DFT results

AlZnSc (P63/mmc); DFT-r2SCAN; average Sc Bader charge: 1.42 e; average Zn Bader charge: -1.66 e; average Al Bader charge: 0.24 e
AlZn2La2 (C2/m); DFT-r2SCAN; average La Bader charge: 1.19 e; average Zn Bader charge: -1.08 e; average Al Bader charge: -0.21 e
FeCuBr3Cl (P1); r2SCAN+U+rVV10; average Cu Bader charge: 0.65 e; average Fe Bader charge: 1.42 e; average Br Bader charge: -0.49 e; average Cl Bader charge: -0.59 e
CaIrAl2 (Pnma); DFT-r2SCAN; average Ca Bader charge: 1.35 e; average Ir Bader charge: -4.39 e; average Al Bader charge: 1.52 e
Fe14CrSi (Cmmm); DFT-r2SCAN; average Cr Bader charge: 0.54 e; average Fe Bader charge: -0.01 e; average Si Bader charge: -0.40 e
Sn2Pd6Te (P-62m); DFT-r2SCAN; average Pd Bader charge: -0.27 e; average Sn Bader charge: 0.68 e; average Te Bader charge: 0.25 e
AlCuNi2 (Fm-3m); DFT-r2SCAN; average Ni Bader charge: -0.89 e; average Cu Bader charge: -0.11 e; average Al Bader charge: 1.88 e
C22H24N2O6S (P1); r2SCAN+rVV10; average C Bader charge: 0.12 e; average H Bader charge: 0.05 e; average O Bader charge: -1.02 e; average N Bader charge: -0.49 e; average S Bader charge: 3.23 e